Calculated properties

| formula | symmetry | theory | result |
|---|---|---|---|
| LiBaAlAs2 | Fddd | r²SCAN | net magnetization 0.00 μB per atom |
| rhombohedral N4NaTaTi2 | R3m | r²SCAN | E_form -1.46 eV per atom |